Sc3In2Ga2N7 (R3m) was studied in PET-MAD-S 1.6 (machine-learned potential), where its elastic constant C44 equals 91.58 GPa and its Poisson's ratio (Hill average) equals 0.292.
Within PET-MAD-S 1.6 (machine-learned potential), MgSc4Zr (P4/mmm, #123) is found to have an elastic constant C44 of 38.72 GPa, a Poisson's ratio (Hill average) of 0.297, a longitudinal speed of sound in a polycrystal of 4.824 km/s, a transverse speed of sound in a polycrystal of 2.591 km/s and an elastic Debye temperature of 296.8 K.
Within PET-OMat-S+D3(BJ) (machine-learned potential), Cs2NaLiSe2 (P-4m2) is found to have an elastic constant C44 of 9.64 GPa, a Poisson's ratio (Hill average) of 0.276, a longitudinal speed of sound in a polycrystal of 2.945 km/s, a transverse speed of sound in a polycrystal of 1.638 km/s and an elastic Debye temperature of 173.6 K.
Ru2CoAl3 (P4/mmm) was studied in SevenNet-l3i5 (machine-learned potential), where its elastic constant C44 equals 73.71 GPa, its Poisson's ratio (Hill average) equals 0.329, its longitudinal speed of sound in a polycrystal equals 6.532 km/s, its transverse speed of sound in a polycrystal equals 3.301 km/s and its elastic Debye temperature equals 470.0 K.
Hf2CuZn6 (P-3m1, #164) was studied in PET-OMat-S (machine-learned potential), where its elastic constant C44 equals 29.70 GPa, its Poisson's ratio (Hill average) equals 0.385, its longitudinal speed of sound in a polycrystal equals 3.790 km/s, its transverse speed of sound in a polycrystal equals 1.641 km/s and its elastic Debye temperature equals 219.7 K.
Sc2Te3 (R-3) was studied in PBEsol, where its elastic constant C44 equals 30.71 GPa, its Poisson's ratio (Hill average) equals 0.221, its longitudinal speed of sound in a polycrystal equals 3.654 km/s, its transverse speed of sound in a polycrystal equals 2.187 km/s and its elastic Debye temperature equals 234.8 K.
Within SevenNet-l3i5 (machine-learned potential), V2Al3 (P4/m, #83) is found to have an elastic constant C44 of 60.04 GPa, a Poisson's ratio (Hill average) of 0.390, a longitudinal speed of sound in a polycrystal of 6.403 km/s, a transverse speed of sound in a polycrystal of 2.723 km/s and an elastic Debye temperature of 376.0 K.
Within PET-OMat-S (machine-learned potential), Co7Pd4Ni3 (P3m1, #156) is found to have an elastic constant C44 of 51.62 GPa and a Poisson's ratio (Hill average) of 0.333.
Ga5P4Sb (I-4) was studied in PET-OMAD-S+D3(BJ) (machine-learned potential), where its elastic constant C44 equals 56.30 GPa, its Poisson's ratio (Hill average) equals 0.266, its Vickers hardness (empirical estimate) equals 6.425 GPa, its longitudinal speed of sound in a polycrystal equals 5.308 km/s, its transverse speed of sound in a polycrystal equals 2.998 km/s and its elastic Debye temperature equals 360.7 K.
Within SevenNet-l3i5 (machine-learned potential), YTiPt (P-62m, #189) is found to have an elastic constant C44 of 21.20 GPa, a highest zone-centre vibration of the computed cell of 229.4 cm⁻¹, a Poisson's ratio (Hill average) of 0.397, a longitudinal speed of sound in a polycrystal of 4.021 km/s, a transverse speed of sound in a polycrystal of 1.663 km/s and an elastic Debye temperature of 203.9 K.
Fe3GaAl (R-3m, #166) was studied in PBEsol, where its elastic constant C44 equals 18.01 GPa and its largest spin moment on one atom equals 1.856 μB.
NiAgAl3 (R3m, #160) was studied in EAM (force field), where its elastic constant C44 equals 30.87 GPa, its Poisson's ratio (Hill average) equals 0.344, its longitudinal speed of sound in a polycrystal equals 5.221 km/s, its transverse speed of sound in a polycrystal equals 2.544 km/s and its elastic Debye temperature equals 339.6 K.
Within SevenNet-0 (machine-learned potential), CaGa2SnO6 (R-3, #148) is found to have an elastic constant C44 of 31.53 GPa, a highest zone-centre vibration of the computed cell of 569.4 cm⁻¹, a Poisson's ratio (Hill average) of 0.299, a longitudinal speed of sound in a polycrystal of 5.923 km/s, a transverse speed of sound in a polycrystal of 3.171 km/s and an elastic Debye temperature of 443.8 K.
Within EAM (force field), Fe4PdPt4 (I4/mmm, #139) is found to have an elastic constant C44 of 93.68 GPa, a highest zone-centre vibration of the computed cell of 280.0 cm⁻¹, an energy of mixing from Fe4Pd5 and Fe4Pt5 in the I4/mmm structure of 9.211 meV/atom, a Poisson's ratio (Hill average) of 0.373, a longitudinal speed of sound in a polycrystal of 4.380 km/s and a transverse speed of sound in a polycrystal of 1.972 km/s.
NbRu2RhAl2 (P4mm) was studied in MACE-MPA-0 (machine-learned potential), where its elastic constant C44 equals 97.74 GPa, its Poisson's ratio (Hill average) equals 0.330, its longitudinal speed of sound in a polycrystal equals 6.081 km/s, its transverse speed of sound in a polycrystal equals 3.064 km/s and its elastic Debye temperature equals 419.6 K.
Within PET-OMat-S (machine-learned potential), Zr2Co2Cu (P4/mbm, #127) is found to have an elastic constant C44 of 48.38 GPa, a Poisson's ratio (Hill average) of 0.397, a longitudinal speed of sound in a polycrystal of 4.803 km/s, a transverse speed of sound in a polycrystal of 1.983 km/s and an elastic Debye temperature of 267.6 K.
AlPSe3 (R3, #146) was studied in PET-OMAD-S+D3(BJ) (machine-learned potential), where its elastic constant C44 equals 13.76 GPa and its Poisson's ratio (Hill average) equals 0.319.
Within SevenNet-l3i5 (machine-learned potential), Zr2VAuN (P4/mmm, #123) is found to have an elastic constant C44 of 35.65 GPa and a Poisson's ratio (Hill average) of 0.356.
HfNb7Al2C6 (P3m1, #156) was studied in PET-OMat-S (machine-learned potential), where its elastic constant C44 equals 145.4 GPa and its Poisson's ratio (Hill average) equals 0.229.
NbAl (P4/nmm) was studied in SevenNet-l3i5 (machine-learned potential), where its elastic constant C44 equals 59.36 GPa, its Poisson's ratio (Hill average) equals 0.362, its longitudinal speed of sound in a polycrystal equals 5.604 km/s, its transverse speed of sound in a polycrystal equals 2.605 km/s and its elastic Debye temperature equals 338.6 K.
Ag6Al (R-3) was studied in EAM (force field), where its elastic constant C44 equals 25.88 GPa, its Poisson's ratio (Hill average) equals 0.363, its longitudinal speed of sound in a polycrystal equals 3.838 km/s, its transverse speed of sound in a polycrystal equals 1.782 km/s and its elastic Debye temperature equals 232.6 K.
Within PET-OMat-S+D3(BJ) (machine-learned potential), CdI2-type SiS2 (P-3m1) is found to have an elastic constant C44 of 10.08 GPa and a Poisson's ratio (Hill average) of 0.258.
SrCaZrPbO6 (R3, #146) was studied in PBEsol, where its elastic constant C44 equals 62.83 GPa, its highest zone-centre vibration of the computed cell equals 691.4 cm⁻¹, its energy of mixing from Ca2ZrPbO6 and Sr2ZrPbO6 in the R3 structure equals 8.978 meV/atom, its Poisson's ratio (Hill average) equals 0.299, its longitudinal speed of sound in a polycrystal equals 5.883 km/s and its transverse speed of sound in a polycrystal equals 3.152 km/s.
AuCuSn2 (P-3m1, #164) was studied in PET-OMAD-S (machine-learned potential), where its elastic constant C44 equals 34.77 GPa, its Poisson's ratio (Hill average) equals 0.348, its longitudinal speed of sound in a polycrystal equals 3.454 km/s, its transverse speed of sound in a polycrystal equals 1.669 km/s and its elastic Debye temperature equals 204.6 K.
Within r²SCAN, alpha-RbN3 is found to have an elastic constant C44 of 10.09 GPa, a Poisson's ratio (Hill average) of 0.287, a longitudinal speed of sound in a polycrystal of 3.651 km/s, a transverse speed of sound in a polycrystal of 1.994 km/s and an elastic Debye temperature of 250.0 K.
AgCu15Al4 (P4/mmm, #123) was studied in PET-OMat-S (machine-learned potential), where its elastic constant C44 equals 76.34 GPa and its Poisson's ratio (Hill average) equals 0.340.
Within PBEsol, Rb2PdH2 (I4/mmm, #139) is found to have an elastic constant C44 of 4.85 GPa, a Poisson's ratio (Hill average) of 0.283, a longitudinal speed of sound in a polycrystal of 2.606 km/s, a transverse speed of sound in a polycrystal of 1.433 km/s and an elastic Debye temperature of 167.7 K.
Within PET-OMAD-S (machine-learned potential), RbScHgBr6 (P312, #149) is found to have an elastic constant C44 of 4.70 GPa, a Poisson's ratio (Hill average) of 0.366, a longitudinal speed of sound in a polycrystal of 1.969 km/s, a transverse speed of sound in a polycrystal of 0.904 km/s and an elastic Debye temperature of 91.92 K.
Within PET-OMat-S (machine-learned potential), MgZn2Se3 (I-4m2, #119) is found to have an elastic constant C44 of 30.06 GPa, a Poisson's ratio (Hill average) of 0.307, a longitudinal speed of sound in a polycrystal of 4.327 km/s, a transverse speed of sound in a polycrystal of 2.283 km/s and an elastic Debye temperature of 260.9 K.
Ta3W4Mo (P4/mmm, #123) was studied in PET-OMAD-S (machine-learned potential), where its elastic constant C44 equals 75.79 GPa, its Poisson's ratio (Hill average) equals 0.355, its longitudinal speed of sound in a polycrystal equals 4.456 km/s, its transverse speed of sound in a polycrystal equals 2.111 km/s and its elastic Debye temperature equals 279.0 K.
Within HISS, BaAl2Ga2O7 (P63/m, #176) is found to have an elastic constant C44 of 81.51 GPa, a highest zone-centre vibration of the computed cell of 928.4 cm⁻¹, an energy of mixing from BaGa4O7 and BaAl4O7 in the P63/m structure of 21.95 meV/atom, a Poisson's ratio (Hill average) of 0.288, a longitudinal speed of sound in a polycrystal of 7.483 km/s and a transverse speed of sound in a polycrystal of 4.086 km/s.
ZrVAg (P4/nmm, #129) was studied in PET-OMat-S (machine-learned potential), where its elastic constant C44 equals 26.99 GPa, its Poisson's ratio (Hill average) equals 0.380, its longitudinal speed of sound in a polycrystal equals 4.197 km/s, its transverse speed of sound in a polycrystal equals 1.848 km/s and its elastic Debye temperature equals 236.5 K.